compound, symmetry, case, functional, result
TiCoGe, "Pnma, no. 62", "(1 0 0) face, 12.3 Å thick", BEEF-vdW, "near-Fermi-level density of states (DOS, window half-width ≈ 0.2 eV) 0.702 states/eV per atom"
B20 RuGe, -, "ruthenium-site copper (Cu_Ru), 1-in-16 replacement", MACE-MPA-0 (machine-learned potential), energy of substitution 0.6 eV
FrSnAs, "P6₃mc, no. 186", -, HISS+SOC, m_e* 0.16 m_e
Nb3Ir5, Amm2, -, r2SCAN, atomic volume 15 Å³/atom